Calculated properties

TASK gives N on O's site with added H near the interface of amorphous HfO2 on amorphous In2O3 (5.5 Å into the amorphous In2O3 from interface 1) (remark: one site in one model; a metastable level in HSE06; the glass itself may hold the carrier; the passivant doesn't stay bonded at the defect; includes a wider rearrangement of the stack; an unsure charge correction; the same calculation in HSE06 missed its lab check) a (+4/+2) charge transition level above the VBM of amorphous In₂O₃ of 1.80 eV.